Calculated properties

We ran DFT-HSE06 on triclinic Os2W5CrS8 (P1) and found that its energy relative to the composition-weighted average of W3OsS4 and Cr3OsS4 in their P-1 forms is -0.494 meV per atom.
When triclinic Os2WCr5S8 (P1) is calculated with r²SCAN+rVV10 (remark: doubtful: it includes the strain energy of another functional's geometry), the energy relative to the composition-weighted average of W3OsS4 and Cr3OsS4 in their P-1 forms is 3.744 meV per atom.